PBEsol gives CoNiW2P4(11-20) [#164] (8.2 Å film) a γ_surf of 2.44 J/m².

LDA predicts that CaCl2-type PtO2(100) (11.2 Å film) (remark: doubtful: it includes the strain energy of another functional's geometry) has a γ_surf of 2.15 J/m².

WC gives Pd5Ag7(100) [#12] (12.9 Å film) (remark: doubtful: it includes the strain energy of another functional's geometry) a γ_surf of 1.46 J/m².

LDA predicts that Nb2WSi2(100) [#127] (13.1 Å film) (remark: doubtful: it includes the strain energy of another functional's geometry) has a γ_surf of 2.75 J/m².

r2SCAN predicts that HfTaAu(100) [#129] (8.6 Å film) has a γ_surf of 2.27 J/m².

Experiment gives W (bcc, Im-3m) a mean surface energy of 2.8 J/m². EAM (force field) gives W(110) [#223] (8.0 Å film) a γ_surf of 2.02 J/m².

HSE06 predicts that B5As3Sb2(100) [#5] (3.9 Å film) (remark: doubtful: it includes the strain energy of another functional's geometry) has a γ_surf of 1.62 J/m².

BLYP gives RbVO3(010) [#57] (17.0 Å film) (remark: doubtful: it includes the strain energy of another functional's geometry) a γ_surf of 0.15 J/m².

optPBE-vdW predicts that La2Sc4Ge3O2(101) [#139] (12.6 Å film) (remark: doubtful: it includes the strain energy of another functional's geometry) has a γ_surf of 1.24 J/m².

PBEsol predicts that RuPdAs(110) [#216] (12.1 Å film) has a γ_surf of 1.63 J/m².

HSE12 gives Ag4Al5(100) [#2] (4.0 Å film) (remark: doubtful: it includes the strain energy of another functional's geometry) a γ_surf of 1.03 J/m².

HISS+SOC predicts that K2HOBr(100) [#11] (12.6 Å film) (remark: doubtful: it includes the strain energy of another functional's geometry) has a γ_surf of 0.20 J/m².